DFT results

r²SCAN+rVV10 gives I4/mmm WSi2(101) on P21/c As2S3(010) (remark: this method failed a lab check: work of separation) a work of separation of 1.09 J m⁻².
r²SCAN predicts that a Lu₃Si₅/ZnTe(110) stack has an interface energy of -0.21 J m⁻².
r²SCAN+rVV10 gives the Os(0001)/MnP-type NiSi(210) interface an equilibrium interfacial distance d0 of 1.78 Å.
a dielectric-dependent hybrid + spin-orbit coupling predicts that K0.5Ag0.5NbO3/KTaO3 on SrTiO3(001) (remark: this method failed a lab check: barrier for electrons) has a conduction-band edge of KTaO₃ above that of K₀.₅Ag₀.₅NbO₃ of 0.567 eV.
r²SCAN+rVV10 predicts that the V(110)/SrO-ended cubic perovskite-type SrTiO₃(001) interface has an equilibrium interfacial distance d0 of 2.23 Å.
r²SCAN+rVV10 gives rhombohedral AlF₃(112̄0) on top of cubic VFeSb(110) a work of separation of 0.76 J m⁻², a shortest nearest-neighbor distance across the interface of 1.95 Å and an interface dipole potential of 2.25 eV.
r²SCAN predicts that a Zr₂Ga/c-BN(001) stack has an interface energy of 2.73 J m⁻².
r²SCAN+rVV10 predicts that cubic LaTe(100) on top of tetragonal HfSiO₄(110) has a shortest nearest-neighbor distance across the interface of 2.50 Å and an interface dipole potential of -0.68 eV.
r²SCAN with HSE06 band edges predicts that the Ir₃Cd/ZrO₂ interface (remark: a learned potential made the glass; doubtful) has a hole barrier height of 3.726 eV.
r²SCAN+rVV10 with HSE06 band edges gives cubic AlAs(110)/cubic ZnSe(110) (remark: this method missed its lab check) a conduction-band edge of AlAs above that of ZnSe of 0.20 eV.
r²SCAN+rVV10 predicts that Pm-3m NiAl(110) on I-42d MgGeAs2(110) (remark: this method failed a lab check: work of separation) has a work of separation of 1.53 J m⁻².
r²SCAN+rVV10 gives Fm-3m La(100) on P21 HfZrO4(001) [ferroelectric hafnia (100)] a shortest nearest-neighbor distance across the interface of 2.41 Å and an interface dipole potential of -1.11 eV.
r²SCAN predicts that the Ba/SiO₂ interface (remark: a learned potential made the glass) has a Φm,eff of 2.813 eV and a vacuum WF of the gate electrode with the dielectric removed of 2.282 eV.
r²SCAN+rVV10 predicts that monolayer SnS2 on Ti(0001) (remark: the sheet didn't stay whole) has a rigid work of separation of 9.192 J m⁻², a monolayer–substrate separation of 1.521 Å, a contact work function of 4.681 eV and a vacuum level with the sheet relative to that without it of 1.395 eV.
r²SCAN+rVV10 with HSE06 band edges predicts that tetragonal CdAs₂(110)/monoclinic SrAl₄O₇(100) has a valence-band edge of CdAs₂ above that of SrAl₄O₇ of 3.66 eV and a conduction-band edge of CdAs₂ above that of SrAl₄O₇ of -1.02 eV.
r²SCAN+rVV10 predicts that cubic ZrMo₂(100) on top of tetragonal WO₃(001) has a shortest nearest-neighbor distance across the interface of 2.11 Å and an interface dipole potential of -2.40 eV.
HSE06 + spin-orbit coupling gives the In₀.₆₂₅Al₀.₃₇₅As₀.₃₇₅P₀.₆₂₅–In₀.₇₅Al₀.₁₂₅Ga₀.₁₂₅As heterointerface (substrate: In₀.₈₇₅Al₀.₁₂₅P(001)) a conduction-band edge of In₀.₇₅Al₀.₁₂₅Ga₀.₁₂₅As above that of In₀.₆₂₅Al₀.₃₇₅As₀.₃₇₅P₀.₆₂₅ of -0.604 eV, a valence-band edge of In₀.₆₂₅Al₀.₃₇₅As₀.₃₇₅P₀.₆₂₅ above that of In₀.₇₅Al₀.₁₂₅Ga₀.₁₂₅As of -0.483 eV, a calculated band gap of In₀.₆₂₅Al₀.₃₇₅As₀.₃₇₅P₀.₆₂₅ of 1.744 eV and a calculated band gap of In₀.₇₅Al₀.₁₂₅Ga₀.₁₂₅As of 0.657 eV.
r²SCAN+rVV10 with HSE06 band edges predicts that monoclinic Ba₂ZnO₃(001)/cubic Ge(100) has a valence-band edge of Ba₂ZnO₃ above that of Ge of -2.99 eV and a conduction-band edge of Ba₂ZnO₃ above that of Ge of 0.81 eV.
HSE06 + spin-orbit coupling gives the AlAs₀.₂₅P₀.₇₅–Al₀.₆₈₇₅Ga₀.₃₁₂₅P heterointerface (substrate: Al₀.₈₇₅Ga₀.₁₂₅P(001)) a conduction-band edge of Al₀.₆₈₇₅Ga₀.₃₁₂₅P above that of AlAs₀.₂₅P₀.₇₅ of 0.171 eV, a valence-band edge of AlAs₀.₂₅P₀.₇₅ above that of Al₀.₆₈₇₅Ga₀.₃₁₂₅P of 0.034 eV, a calculated band gap of AlAs₀.₂₅P₀.₇₅ of 2.023 eV and a calculated band gap of Al₀.₆₈₇₅Ga₀.₃₁₂₅P of 2.227 eV.
r²SCAN+rVV10 with HSE06 band edges predicts that orthorhombic Co₂Si(100) on a cubic CaF₂(111) substrate (remark: this method failed a lab check: a barrier's change between two metals on one substrate) has an electron barrier height of 3.20 eV and a hole barrier height of 6.29 eV.
r²SCAN with HSE06 band edges gives the largely disordered Tl₃Ru/Al₂O₃ interface (remark: a learned potential made the glass; doubtful) a hole barrier height of 4.373 eV.
r²SCAN+rVV10 gives the Re(0001)/Al₂O₃(100) (β-gallia type) interface an equilibrium interfacial distance d0 of 2.55 Å.
HSE06 + spin-orbit coupling gives the In₀.₁₂₅Ga₀.₈₇₅P₀.₈₇₅Sb₀.₁₂₅–GaAs heterointerface (substrate: GaAs(001)) a conduction-band edge of GaAs above that of In₀.₁₂₅Ga₀.₈₇₅P₀.₈₇₅Sb₀.₁₂₅ of -0.252 eV, a valence-band edge of In₀.₁₂₅Ga₀.₈₇₅P₀.₈₇₅Sb₀.₁₂₅ above that of GaAs of -0.109 eV, a calculated band gap of In₀.₁₂₅Ga₀.₈₇₅P₀.₈₇₅Sb₀.₁₂₅ of 1.665 eV and a calculated band gap of GaAs of 1.304 eV.
r²SCAN+rVV10 with HSE06 band edges predicts that F-43m TbNiSb(100) on Pm-3m SrZrO3(100) (remark: 4f levels left out) has a valence-band edge of TbNiSb above that of SrZrO₃ of 3.56 eV and a conduction-band edge of TbNiSb above that of SrZrO₃ of -0.84 eV.
r²SCAN with hybrid band edges predicts that Ga₀.₈Si₀.₂O₀.₉₇N₀.₄₂ deposited on 4H-SiC (remark: a learned potential made the glass; this method failed a lab check: barrier for electrons) has a conduction-band offset ΔEc (barrier for electrons) of -0.561 eV.
r²SCAN+rVV10 predicts that the CuAu(101)/rutile-type RuO₂(100) interface has a work of separation of 1.55 J m⁻², a metal–substrate work of adhesion Wa (not exceeding 2σ_metal) of 1.55 J m⁻², a wetting angle θ of 84 degrees and an equilibrium interfacial distance d0 of 1.59 Å.
r²SCAN+rVV10 with HSE06 band edges predicts that cubic Ag(110) on a monoclinic ZrS₃(001) substrate (remark: this method failed a lab check: a barrier's change between two metals on one substrate) has an electron barrier height of 0.21 eV and a hole barrier height of 1.76 eV.
r²SCAN+rVV10 with HSE06 band edges predicts that hexagonal Cr₂AlC(0001) on a cubic RuSi(100) substrate (remark: this method failed a lab check: a barrier's change between two metals on one substrate) has an electron barrier height of 0.42 eV and a hole barrier height of 0.27 eV.
r²SCAN+rVV10 predicts that cubic ScPd₃(111) on top of hexagonal Nb₂AlC(0001) has a work of separation of 4.41 J m⁻², a shortest nearest-neighbor distance across the interface of 2.59 Å and a contact potential across the interface of -0.21 eV.
r²SCAN+rVV10 with HSE06 band edges predicts that Pnma Sr3GeO(100) on F-43m GaAs(110) has a valence-band edge of Sr₃GeO above that of GaAs of 0.78 eV and a conduction-band edge of Sr₃GeO above that of GaAs of 0.13 eV.
r²SCAN predicts that a Rh/InAlAs₂(110) stack has an interface energy of 0.04 J m⁻².
r²SCAN gives crystalline Al3Ti on amorphous ZrO2 with 4.5 O/nm² between them (remark: a learned potential made the glass; this method failed its lab check) a Φm,eff of 3.563 eV.